## In5As3Sb2 (C2/m), (100) surface, 9.3 Å film
SCAN+rVV10 results
N(E) within ~0.2 eV of E_F: 0.464 states/eV per atom

## RbCl3 (R-3m, rhombohedral), fluorine atom occupying a chlorine lattice site (2-fold site), 2.08% F
r2SCAN meta-GGA results
unit cell dimension a: 5.393 Å
lattice constant c: 20.85 Å
average distance from the dopant site to its 2 nearest neighbors: 2.029 Å
change in average atomic volume: -0.486 %

## Zr4CoGa (P4/mcc, tetragonal), neutral antisite gallium on the cobalt sublattice, 24-atom cell
HSE03 results
N(E) within ~0.4 eV of E_F: 0.989 states/eV per atom

## ThCr2Si2-type LaCo2Si2, neutral antisite cobalt on the silicon sublattice, 25-atom cell
rMS-RPBEl results
N(E) within ~0.4 eV of E_F: 0.689 states/eV per atom

## In3Ga2P5 (010) surface (Imm2, orthorhombic), 10.1 Å film
HSEsol results
remark: doubtful: it includes the strain energy of another functional's geometry
E_surf: 0.81 J/m2

## HgZn3STe3 (Amm2)
Stillinger-Weber (force field) results
cell volume per atom: 27.4 Å^3/atom

## InAl3AsSb3 (Pm), Ge substituting for Sb (next to 2 Al and 2 In), 1 in 12
HSE06 hybrid DFT results
calculated largest E_g near the Fermi energy: 0.630 eV
calculated occupied-unoccupied gap: 0.000 eV

## Y3GeTe2 (P-3m1, trigonal), neutral antisite tellurium on the germanium sublattice, 24-atom cell, from the pure elements
PET-OMAD-S (machine-learned potential) results
defect formation enthalpy ΔH_f: -0.88 eV

## Fe5Si (Cmmm, orthorhombic)
PET-OMat-S (machine-learned potential) results
cell volume per atom: 11.2 Å^3/atom

## TiPdNiAl (110) surface (F-43m, cubic), 8.5 Å film
HSE06 hybrid DFT results
workfunction: 4.18 eV

## K2CaBr4 (100) surface (C2/m, monoclinic), 18.3 Å film
DFT-LDA results
E_surf: 0.19 J/m2

## MgCd2ZnSe4 (P3m1, trigonal)
SevenNet-l3i5 (machine-learned potential) results
remark: without LO-TO splitting
highest Γ-point phonon frequency: 270 1/cm

## Pd3S2 (R32, rhombohedral)
DFT-LDA results
remark: doubtful: it includes the strain energy of another functional's geometry
heat of formation: -0.34 eV per atom

## Rb2TcBr2I4 (001) surface (C2/m, monoclinic), 6.3 Å film
DFT-LDA results
remark: doubtful: it includes the strain energy of another functional's geometry
E_surf: 0.16 J/m2

## tetragonal YC2 (I4/mmm), W substituting for Y, 1 in 16
WC results
N(E) within ~0.4 eV of E_F: 0.260 states/eV per atom

## CdHgZn2Te4 (P-4m2, tetragonal)
DFT (PBEsol) results
heat of formation: -0.32 eV per atom

## Cu4CdSn3Bi4 (P-43m, cubic)
HSE12 results
calculated E_gap: 0.00 eV

## Sr3Ti2SnO9 (P-3m1), neutral Ti-on-Sr antisite (site 1 of 2), 30-atom cell
vdW-DF-cx+U+SOC results
remark: doubtful: the cell's symmetry or starting geometry may have kept it from a lower structure
calculated largest E_g near the Fermi energy: 1.788 eV
calculated occupied-unoccupied gap: 0.114 eV

## Ti2FeIn, slab model of the (110) surface, about 8 Å thick (on the ordered crystal's own axes), with Cd for the outermost In
r2SCAN meta-GGA results
N(E) within ~0.2 eV of E_F: 0.885 states/eV per atom

## NiPtS2 (I4122, tetragonal)
DFT (PBEsol) results
cell volume per atom: 16.8 Å^3/atom

## Ni8N (Fm-3m), (111) surface, 4.1 Å film
DFT (PBEsol) results
workfunction: 5.26 eV

## W3MoC4 (Imm2)
PET-OMat-S (machine-learned potential) results
remark: without LO-TO splitting
highest Γ-point phonon frequency: 754 1/cm

## Ti3AlC (Pm-3m, cubic), vanadium atom occupying a titanium lattice site, 1 in 24
AM05 results
remark: doubtful: it includes the strain energy of another functional's geometry
energy of substitution: 0.70 eV

## TaV5CrGa (Pmm2, orthorhombic)
DFT (PBEsol) results
cell volume per atom: 13.5 Å^3/atom

## stannite CZGS (I-42m, tetragonal), silicon atom occupying a germanium lattice site, 1 in 5
DFT (PBEsol) results
energy of substitution: -0.82 eV

## Pb6Sn6S8Te3Se (Cm)
PET-OMAD-S (machine-learned potential) results
G_H: 24.26 GPa
E_Hill: 62.61 GPa
highest Gamma-point phonon wavenumber of the calculated cell: 214.5 1/cm
formation energy referenced to the P3m1 phases of Pb3Sn3S4Se2 and Pb3Sn3S4Te2: 2.957 meV per atom
Poisson's ratio (Voigt–Reuss–Hill average): 0.290
longitudinal sound velocity v_l (polycrystalline): 3.440 km/s

## Ti5TaCo6, (010) film, about 12 Å thick ({110} on the underlying cubic axes), with Ni for the outermost Co
BLYP results
remark: doubtful
workfunction: 3.12 eV

## ScBiRu2O6 (R3, rhombohedral), neutral oxygen self-interstitial, 30-atom cell
r2SCAN meta-GGA results
remark: doubtful: the average over energy may be far from the value at the Fermi level itself, and can even change the other way
N(E) within ~0.4 eV of E_F: 0.606 states/eV per atom

## LiZnCl3 (Cmc21), sheet, 3 layers
HSE03 results
calculated E_gap: 5.76 eV

## PdSn4 (C2/m), Sb substituting for Sn (site 3 of 3), 1 in 24
DFT (PBEsol) results
N(E) within ~0.4 eV of E_F: 0.467 states/eV per atom

## Zr6B2CS3 (100) surface (C2/m, monoclinic), 22.5 Å film
BEEF-vdW results
N(E) within ~0.2 eV of E_F: 0.340 states/eV per atom

## Y3Ni6Al2 (Im-3m, cubic)
r2SCAN meta-GGA results
N(E) within ~0.4 eV of E_F: 0.608 states/eV per atom